Simulation summary

compound	space group	case	theory	work function φ [eV]
Mn₄N₃	#123	(111) surface plane	DFT (r2SCAN)	3.76
CuFe₂Pd₆	#69	(100) surface plane	DFT (r2SCAN)	4.75
SiTaZr	#62	(001) surface plane	DFT (r2SCAN)	3.90
La₄N₃	#12	(101̄) surface plane	r2SCAN+rVV10	2.92
GdNiGa2	Cmcm	(021) surface	DFT (r2SCAN)	3.49
La3MgO	Pm-3m	(110) surface	DFT (r2SCAN)	2.71
Dy2Au3Ga5	Cmc21	(100) surface	DFT (r2SCAN)	4.26
HfPd	Cmcm	(111) surface	DFT (r2SCAN)	4.09
LaNRuSi	#129	(001) surface plane	DFT (r2SCAN)	2.33
SSc₃	#63	(021) surface plane	r2SCAN+rVV10	3.24
CoFeP	#62	(101) surface plane	DFT (r2SCAN)	4.51
ErGa₂Sm₂	#127	(301) surface plane	DFT (r2SCAN)	3.36
B₃Pd₇	#186	(213̄0) surface plane	DFT (r2SCAN)	4.77
SrMg5	P6/mmm	(20-21) surface	DFT (r2SCAN)	3.34
PdPt₂Si	#63	(041) surface plane	DFT (r2SCAN)	5.10
NaCl-type LaSb	-	(100) surface plane	DFT (r2SCAN)	3.87
Hf₄NO	#14	(211̄) surface plane	DFT (r2SCAN)	3.22
P₄Sc₃Th	#65	(201) surface plane	r2SCAN+rVV10	3.62
Ti2MoPb	Fm-3m	(210) surface	DFT (r2SCAN)	3.83
O₂PbY₂	#139	(101) surface plane	DFT (r2SCAN)	3.34
B₃HfNb	#63	(170) surface plane	DFT (r2SCAN)	4.41
Mo₂Nb₃Ti₄	#2	(013̄) surface plane	DFT-PBEsol	4.57
Ni4Ge3Si	P21/m	(103) surface, no spin	DFT (r2SCAN)	4.76
AuGaZn	#216	(110) surface plane	DFT (r2SCAN)	4.43
Ho₂Ir₂Zn	#71	(112) surface plane	DFT (r2SCAN)	3.61
Ag₅InMg₄	#166	(112̄0) surface plane	DFT (r2SCAN)	4.19
AgPdY	#63	(011) surface plane	DFT (r2SCAN)	3.51
HfSbTi	#139	(112) surface plane	DFT (r2SCAN)	3.95
ZrTiAl	P63/mmc	(21-30) surface	r2SCAN+rVV10	4.07
InSb₂Se	#123	(210) surface plane	r2SCAN+rVV10	4.39
Co₂Fe₇Lu₃	#166	(101̄4) surface plane	DFT (r2SCAN)	3.42
ZrFeIr	Imma	(103) surface	DFT (r2SCAN)	4.05